According to r2SCAN-D4//ωB97X-D3(BJ), the gas-phase dissociation EtCOOH → C2H5 + HOCO (parent molecule: propionic acid) (remark: not checked against measurements) has a bond strength (BDE, 0 K) of 3.69 eV.

According to PBE0-D3(BJ)//ωB97X-D3(BJ), the gas-phase dissociation Hf(MeCp)(NMe2)2 → Hf(MeCp)(NMe2) + NMe2 (remark: not checked against measurements; a ground state's spin is unsure) has a bond strength (BDE, 0 K) of 3.89 eV.

At the ωB97M-V//ωB97X-D3(BJ) level, SF2Cl → SF2 + Cl (gas phase) (remark: not checked against measurements) shows a bond strength (BDE, 0 K) of 1.06 eV.

At the r2SCAN-D4//ωB97X-D3(BJ) level, the gas-phase dissociation Hf(NMe2)(OH)3 → Hf(OH)3 + NMe2 (remark: not checked against measurements) shows a bond strength (BDE, 0 K) of 3.73 eV.